[r²SCAN] FrCaH₃ (#221): Fr-site V_zz = 0.00 ×10²¹ V/m², Ca-site V_zz = 0.00 ×10²¹ V/m², H-site V_zz = 0.34 ×10²¹ V/m², hydrogen electric field gradient (EFG) asymmetry parameter = 0.00, H quadrupolar coupling constant C_Q (absolute value) = 0.024 MHz, position of the highest-frequency peak in the hydrogen NQR spectrum = 0.018 MHz
[r²SCAN] FeTi₃S₆ (#148): Fe-site V_zz = -5.50 ×10²¹ V/m², iron electric field gradient (EFG) asymmetry parameter = 0.00, S-site V_zz = 3.07 ×10²¹ V/m², sulfur electric field gradient (EFG) asymmetry parameter = 0.17, S quadrupolar coupling constant C_Q (absolute value) = 5.15 MHz, position of the highest-frequency peak in the sulfur NQR spectrum = 2.59 MHz
[r²SCAN] Sr₂Ir₃InGa₄ (#115): Sr-site V_zz = 3.19 ×10²¹ V/m², strontium electric field gradient (EFG) asymmetry parameter = 0.59, Sr quadrupolar coupling constant C_Q (absolute value) = 23.5 MHz, position of the highest-frequency peak in the strontium NQR spectrum = 3.81 MHz, In-site V_zz = 1.86 ×10²¹ V/m², indium electric field gradient (EFG) asymmetry parameter = 0.00
[r²SCAN+rVV10] Rb₃NaNp₃S₈ (#166): Rb-site V_zz = -5.25 ×10²¹ V/m², rubidium electric field gradient (EFG) asymmetry parameter = 0.70, Rb quadrupolar coupling constant C_Q (absolute value) = 16.9 MHz, position of the highest-frequency peak in the rubidium NQR spectrum = 9.13 MHz, Na-site V_zz = 0.41 ×10²¹ V/m², sodium electric field gradient (EFG) asymmetry parameter = 0.09